DFT results

## K2TeI2Cl4 (I4/m)
r²SCAN+rVV10 results
calculated minimum direct band gap with spin-orbit coupling: 2.28 eV